Calculated properties

## CH3CH2I adsorbed on Ir(111) precovered with 1.9 (EtCp) per nm², 1.61 nm² cell
rev-vdW-DF2 results
Bader charge on the adsorbate (net): 0.18 e
ΔΦ (after minus before adsorption): -0.20 eV
highest harmonic vibrational frequency of the adsorbate: 3027 1/cm

## low-density amorphous InGaZnO4 (5.24 g/cm³), In atom (with a share of the trapped electrons; neighbours O at 2.07, 2.13 and 2.21 Å; nearest metal In at 2.84 Å; 1.78 Å from the defect) at an O vacancy with one H 4.2 Å away (charge -1; as H on metal; the missing O was bonded to 2 In and 1 Zn; the metals nearest to the vacant site are In at 1.6 Å, In at 1.8 Å, Zn at 2.2 Å, Zn at 2.6 Å and In at 3.4 Å)
DFT-r2SCAN results
remark: a learned potential made the glass; metals trap two of the electrons, and in HSE06 such forms are almost never as stable as charge +1
increase in s-electron count within the atomic sphere relative to the same atom without the defect: 0.13

## zinc-blende ZnS in F-43m, Al on Zn's site next to a vacancy of Zn, charge -1
DFT-r2SCAN results
Bader charge on a single S atom at 1.3 Å from the defect centre: -1.16 e
average net Bader charge of 2 sulfur atoms at a distance of 2.9 Å from the defect centre: -0.89 e
average net Bader charge of 2 sulfur atoms at a distance of 3.0 Å from the defect centre: -1.17 e
average net Bader charge of 2 zinc atoms at a distance of 3.2 Å from the defect centre: 0.94 e
average net Bader charge of 2 zinc atoms at a distance of 3.3 Å from the defect centre: 0.93 e
Bader charge on a single S atom at 3.9 Å from the defect centre: -0.89 e

## amorphous HfAl2O5, reaction Hf-O + H2 → Hf-H + H-O of one molecule with one Hf-O bond, at one 2.07 Å bond picked for a low product, with the attacked Hf bonded to 7 O, and the leaving O to 2 Al and 1 Hf at angles of 103° and 104° to the bond
r2SCAN+rVV10 results
remark: a learned potential made the glass; rough, as the saddle's unstable mode wasn't resolved; the attacked bond doesn't fully break; a higher saddle may lie on the way
zero-point energy correction to the transition-state energy relative to the free gas and the empty glass: 0.20 eV

## zinc-blende ZnSe, Va_Se center, net spin 1 μB at charge +1 and 0 μB at charge 0
DFT-HSE06 results
remark: one charge is never the lowest (negative U); from an extrapolated curve; such values missed their lab check
E_rel (q = +1, from the q = 0 geometry): 1.22 eV

## Zn4SeS3 in P-43m, Na on Zn's site, an ordered alloy
DD-RSH-CAM results
d_min(Na–S), q = +3: 2.63 angstrom
Δr(Na) from the lattice site, q = +3: 2.00 angstrom
d_min(Na–S), q = +1: 2.54 angstrom
Δr(Na) from the lattice site, q = +1: 1.52 angstrom
d_min(Na–S), q = -1: 2.52 angstrom
Δr(Na) from the lattice site, q = -1: 0.14 angstrom

## hydroxylated wurtzite ZnO(0001), with 5.6 bridging OH per nm², surface O atom (bonded to H and Zn, and to Si of the adsorbate; donating an H bond to O; 0.6 Å above the adsorbate-free surface's top heavy atom) beside intact adsorbed SiHCl3, coverage 0.92 per nm²
HSE06 ΔSCF on r2SCAN+rVV10 geometries results
remark: its lab check passed, but had no case like this; the slab has an unscreened polarization field; the slab's own field lowers the top's lines by roughly 0.2 eV against the substrate's; at best metastable, as a reacted form is lower; a bond of the surface opens
O 1s BE (vs. E_vac of the adsorbate-free surface, one-point calibration to experiment): 535.12 eV
O 1s binding energy shift relative to the substrate peak: 2.00 eV

## α-cristobalite SiO2(101) surface with 4.9 single silanol groups per nm², band of the antisymmetric Si-C stretch of CH3 bonded to Si (mixed with the rock of CH3 bonded to Si; one mode per cell) at the reacting site before the step O-SiMe3* + MgCp2 → O-Mg(C5H5)* + Si(C5H5)Me3 (earlier: SiMe3(NMe2) binds at O-H and loses NMe2 as HNMe2), 1.6 nm² cell
DFT-PBEsol results
remark: such values missed their lab check in r2SCAN+rVV10; less sure, as it couples to atoms that were held
wave number (harmonic): 670 1/cm

## silicon-I, nearest-neighbor Se_Si–S_Si pair, net spin 0 μB at charge +2 and 1 μB at charge +1
DFT-r2SCAN results
mass-weighted atomic displacement between the relaxed +2 and +1 charge states: 0.55 amu^½ Å
maximum ionic displacement between the +2 and +1 charge states: 0.02 angstrom

## Al(C2H5)3 adsorbed on Al-terminated RuAl(100) precovered with 5.6 Cl per nm², 1.07 nm² cell
rev-vdW-DF2 results
remark: the search may have missed a lower arrangement of the layer
shortest interfacial C–Al bond, adsorbate C to surface Al: 2.06 angstrom
longest Al-C bond length in the adsorbate: 2.29 angstrom
longest C–C bond in the adsorbed species: 1.54 angstrom

## a (001) superlattice of rock-salt MgO and ZnO, 2 and 2 cation planes in turn, stress-free, space group P4/nmm, pseudocubic axes a ≤ b, single domain at 0 K and fixed strain
DFT (LDA) results
remark: not checked against measurements; r2SCAN+rVV10 misses the rise in permittivity seen in real (Be,Mg)O films
out-of-plane dielectric constant between fields of ±1 MV/cm: 14.0
ΔP⊥ at an out-of-plane field of 1 MV/cm: 1.15 μC/cm2
energy-storage density W at E = 1 MV/cm (E ⊥ layers): 0.58 J/cm³

## sphalerite-type Zn0.67Mg0.33O with Ca occupying 4.17% of the cation sublattice, stress-free, one quasi-random Zn30Mg16Ca2O48 cell
r2SCAN+rVV10 results
remark: not checked against measurements
lattice parameter a: 4.566 angstrom

## C-type lanthana, Pt_La center, on the 24d site with 6 O neighbours at a mean 2.45 Å
DFT-r2SCAN results
d_min(Pt–O), q = +1: 2.11 angstrom
Δr(Pt) from the lattice site, q = +1: 0.12 angstrom
d_min(Pt–O), q = 0: 1.99 angstrom
Δr(Pt) from the lattice site, q = 0: 0.87 angstrom
d_min(Pt–O), q = -1: 2.08 angstrom
Δr(Pt) from the lattice site, q = -1: 1.07 angstrom

## vapor-phase conversion of NbCl5 and GeH4 into NbHCl4 and GeH3Cl by exchange of ligands
ωB97M-V//ωB97X-D3(BJ) results
remark: not checked against measurements
singlet TS enthalpy relative to isolated reactants (T = 298 K): 83.4 kJ mol⁻¹

## Al-site-doped AlAs (F-43m) with 6.8×10²⁰ Mg atoms per cm³ (3.12% of that sublattice), periodic array of neutral dopants, at the undoped r2SCAN lattice, no spin-orbit coupling
LAK on r2SCAN geometries results
remark: the same calculation in HSE06 missed its lab check
theoretical change in the gap between the host-like VBM and CBM on doping: -0.031 eV

## amorphous In-Ga oxide (In:Ga = 1:5), O atom (bonded to 3 Ga; 2.82 Å from the defect) at an O vacancy holding one H (charge -1; as H on metal; the missing O was bonded to 3 Ga; nearest metals Ga at 1.8 Å, Ga at 1.8 Å, Ga at 2.6 Å, Ga at 3.4 Å and Ga at 3.5 Å)
DFT-r2SCAN results
remark: not checked against measurements; a learned potential made the glass; metals trap two of the electrons, and in HSE06 such forms are almost never as stable as charge +1; includes a lasting rearrangement of the glass; without the cell's charged background, about 0.2 eV higher per unit of positive charge; with the core hole its sign may differ
initial-state O 1s core-level binding energy shift relative to the O average in the defect-free film: 0.35 eV
initial-state chemical shift of the O 1s XPS binding energy from the same atom's defect-free value: 0.03 eV

## non-crystalline Ga-Zn oxide of metal composition Ga:Zn = 1:1, O atom (of a hydroxyl; neighbours Ga at 1.89 Å (which has 4 O), Ga at 2.15 Å (5 O); H at 0.999 Å; 1.0 Å from the defect) at interstitial H (charge +1; as a hydroxyl; nearest metals Ga at 2.4 Å, Zn at 2.6 Å, Zn at 2.6 Å, Ga at 2.6 Å and Zn at 2.7 Å)
LAK ΔSCF on r2SCAN geometries results
remark: a learned potential made the glass; without the cell's charged background, about 0.2 eV higher per unit of positive charge
O 1s BE shift vs. mean O BE of the defect-free film: 1.41 eV

## GaN(0001), with OH on three in four of the top Ga atoms and H2O on the rest, reaction O-H* + Si2Cl6 → O-Si(SiCl3)Cl2* + HCl (first ligand exchange; SiCl3 = trichlorosilyl), 1.05 nm² cell
rev-vdW-DF2//r2SCAN+rVV10 results
remark: not checked against measurements; the polar slab has an unscreened field
reaction energy with both reactants and products at infinite separation: -0.48 eV

## polar o-HfO2 with 12.5% of the cations replaced by Ce, (001) film at -2% biaxial strain, one quasi-random Hf28Ce4O64 cell, lowest unconstrained path found for polarization reversal in 32 formula units
DFT-r2SCAN results
remark: not checked against measurements
polarization switching barrier: 43.0 meV per formula unit

## GaF3(01-12) with one added GaF3 unit, reaction Ga* + F* + Ga(NMe2)3(g) → Ga(NMe2)* + GaF(NMe2)2(g) at the added Ga atom (originally bonded to 6 F), 2.01 nm² cell
r2SCAN+rVV10 results
remark: not checked against measurements; a state may be metastable
reaction energy for uptake of the ligand: -1.10 eV

## a-InGaZnO (In:Ga:Zn = 2:1:2), Zn atom (bonded to 4 O; 3.48 Å from the defect) at an O vacancy (charge +2; the missing O was bonded to 3 In; nearest metals In at 2.3 Å, In at 2.4 Å, In at 2.5 Å, Zn at 3.2 Å and In at 3.4 Å)
LAK on r2SCAN geometries results
remark: such values missed their lab check; a learned potential made the glass; includes a lasting rearrangement of the glass
⁶⁷Zn quadrupolar coupling constant C_Q: -18.9 MHz

## the transition state of the gas-phase protolysis WF6 + CH3C(O)OH → W(CH3C(O)O)F5 + HF, singlet path
ωB97X-V results
r(H–F) for the bond being formed: 0.97 angstrom
BO_Mayer(H–F) of the forming bond: 0.84

## gas-phase oxidative insertion of Cu(acac) into SiH2Cl2 to give CuH(SiHCl2)(acac), acac: acetylacetonate
ωB97X-D3(BJ) results
remark: a species has a lower, rearranged form; a species is a high-lying triplet, not what would really form
q_Hirshfeld(Cu) in the product: 0.50 e

## gallium antimonide-I, Y_Ga center, neutral, Y relaxed off the site, like an interstitial beside a vacancy, 1e20 defects/cm³, 300 K, relaxation-time approximation
PBEsol (partly with r2SCAN force constants) + T-matrix and Boltzmann transport results
remark: the same calculation in r2SCAN missed its lab check; from a small supercell, whose images affect the defect strongly; the host's gap nearly or wholly closes in this functional
frequency at which the cumulative κL reaches 50% of its total: 0.65 THz
mean free path below which phonons carry 50% of the heat: 550 nm